Within GGA-PBEsol, neutral interstitial Cu in H6AlO4Cl [C2/c, monoclinic] (48-atom cell) is found to have a calculated widest gap near the Fermi level of 1.247 eV and a calculated gap between filled and empty levels of 0.153 eV.